formula & case & method & remark & result \\
\hline
α-cristobalite SiO$_{2}$(101) with a single-silanol surface concentration of 4.9 × 10¹⁴ cm⁻² & reaction O-AlH2(NEtMe2)* + H2O → O-AlH(OH)(NEtMe2)* + H2 (co-reactant's ligand exchange; following O-H* + AlH3(NEtMe2) → O-AlH2(NEtMe2)* + H2; the grafted Al is bonded to one O of the surface), simulation cell of area 1.63 nm² & r²SCAN+rVV10 & - & vibrational zero-point contribution to the energy barrier from the adsorbed state -0.05 eV; ΔE$_{ZPE}$ of the TS, referenced to infinitely separated reactants 0.05 eV; ZPE contribution to the adsorption energy of the intact reactant 0.10 eV; zero-point energy correction to the reaction energy (separated reactants to separated products) -0.11 eV \\
Si0.5Ge0.5(100)-(2×1), with one H on each dimer atom & etch step Cl2(g) → Cl (on a further Ge) + Cl (on a further Si), with the surface's Si-Ge parted (the first reaction of Cl2 near the Ge-Si back bond of (*Ge)(*Si)(*SiH)GeH), at a site with one Ge that starts bonded to H at 1.54, Si at 2.40, Si at 2.46 and Ge at 2.44 Å, 1.22 nm² cell & r²SCAN+rVV10 & one random arrangement of the alloy & zero-point energy term ΔZPE in the reaction barrier from the adsorbed state 0.02 eV; vibrational zero-point correction to the saddle-point energy relative to the infinitely separated reactants 0.01 eV; change in zero-point energy upon adsorption, before reaction 0 eV; ZPE correction to the reaction energy (separated reactants → product) 0.03 eV \\
hydroxylated rutile SnO2(110), with 4.7 terminal OH and 4.7 bridging OH per nm² & reaction O-ZnMe* + H2O → O-Zn(OH)* + CH4 (co-reactant's ligand exchange; following O-H* + ZnMe2 → O-ZnMe* + CH4; the grafted Zn is bonded to one O and one OH of the surface), 1.29 nm² cell & r²SCAN+rVV10 & sensitive to the slab's thickness & ZPE shift of the forward reaction barrier, from the adsorbed state -0.10 eV; ZPE contribution to the saddle-point energy relative to the separated reactants 0.00 eV; change in zero-point energy on adsorption, before reaction 0.10 eV \\
β-Si$_{3}$N$_{4}$(10$\bar{1}$0) (NH$_{2}$: 4.5 nm⁻², NH: 4.5 nm⁻²) & etch step (*N)3SiF + HCl(g) → (*N)2SiClF + *NH (HCl breaking the Si-N back bond), in-plane cell area of 1.32 nm² & r²SCAN+rVV10 & a proton is already shared or passed in the adsorbed state & zero-point energy term ΔZPE in the reaction barrier from the adsorbed state -0.05 eV; change in zero-point energy upon adsorption, before reaction 0.17 eV \\
bare Ge(100)-p(2×2), buckled-dimer reconstruction & reaction MeOH → OMe* + H* (dissociative adsorption), surface supercell of 1.28 nm² & r²SCAN+rVV10 & - & ZPE shift of the forward reaction barrier, from the adsorbed state -0.19 eV; ZPE contribution to the saddle-point energy relative to the separated reactants -0.11 eV; change in zero-point energy on adsorption, before reaction 0.07 eV; zero-point energy correction to the reaction energy from the separated reactants to the product -0.05 eV \\
OH-covered wurtzite ZnO(0001) with 5.6 bridging OH groups per nm² & reaction O-ZnEt* + H2O2 → O-Zn(OEt)* + H2O (oxidant's insertion; following O-H* + ZnEt2 → O-ZnEt* + C2H6; the grafted Zn is bonded to one O and one OH of the surface), surface supercell of 1.08 nm² & r²SCAN+rVV10 & other bonds change too; the polar slab has an unscreened field; the saddle covers only a later part of the step & ΔE$_{ZPE}$ for the forward barrier, measured from the beginning of the path -0.11 eV; ZPE contribution to the saddle-point energy relative to the separated reactants 0.05 eV \\
otherwise bare InN(10$\bar{1}$0) & reaction NH2* + H* → NH* + H2(g) (elimination from an adsorbed fragment; the group's H leaves with the other site's H, and its N atom bonds to that site) at two bonded surface atoms (In-NH2 and N-H), surface supercell of 1.61 nm² & r²SCAN+rVV10 & the surface rearranged as it relaxed & ZPE correction to the barrier -0.23 eV; ZPE contribution to the reaction energy, taken to the separated products -0.34 eV \\
bare GaP(110) slab & etch step *GaCl + Cl2(g) → *GaCl-Cl + Cl (on 1 P), where Cl is shared with Ga (Cl2 splitting its Cl-Cl bond; once the site has reacted with 1 Cl2), in-plane cell area of 1.25 nm² & r²SCAN+rVV10 & the molecule first splits at other atoms; the saddle covers only a later part of the step & zero-point correction to the activation barrier (from the start of the path) -0.02 eV; vibrational zero-point correction to the saddle-point energy relative to the infinitely separated reactants 0.02 eV \\
Si(100)-(2×1), with one H on each dimer atom & reaction Si-H* + PCl3 → Si-PCl2* + HCl (ligand exchange on a hydrogen-ended surface), 1.18 nm² cell & r²SCAN+rVV10 & - & vibrational zero-point contribution to the energy barrier from the adsorbed state -0.08 eV; ΔE$_{ZPE}$ of the TS, referenced to infinitely separated reactants -0.06 eV; ZPE contribution to the adsorption energy of the intact reactant 0.01 eV; zero-point energy correction to the reaction energy (separated reactants to separated products) -0.03 eV \\
(111) BaF$_{2}$ & ligand transfer F* + AlCl(CH3)2 → CH3* + AlFCl(CH3), which hands CH3 to a top Ba atom (originally bonded to 7 F), cell area 1.48 nm² & r²SCAN+rVV10 & - & difference in zero-point energy between the transition state and the adsorbed state (TS minus adsorbed) -0.06 eV; change in zero-point energy from the separated reactants to the transition state 0.01 eV; ZPVE correction to the adsorption energy before reaction 0.07 eV; zero-point energy correction to the reaction energy, from separated reactants to separated products -0.04 eV \\
bare InAs(001)-β2(2×4) & reaction Al(CH3)3(g) → Al(CH3)2* + CH3* (dissociative adsorption; Al(CH3)2 goes to the As atom and CH3 to the In atom) at a threefold atom at the trench's edge and the dimer atom that it bears (bare In and bare As), surface supercell of 2.96 nm² & r²SCAN+rVV10 & - & ZPE shift of the forward reaction barrier, from the adsorbed state 0.00 eV; ZPE contribution to the saddle-point energy relative to the separated reactants 0.05 eV; change in zero-point energy on adsorption, before reaction 0.05 eV; zero-point energy correction to the reaction energy from the separated reactants to the product 0.05 eV \\
bare Cu(110) & reaction SiH2Cl2 → SiH2Cl* + Cl* (dissociative adsorption), 1.08 nm² cell & r²SCAN+rVV10 & - & ZPE shift of the forward reaction barrier, from the adsorbed state -0.02 eV; ZPE contribution to the saddle-point energy relative to the separated reactants -0.06 eV; change in zero-point energy on adsorption, before reaction -0.04 eV \\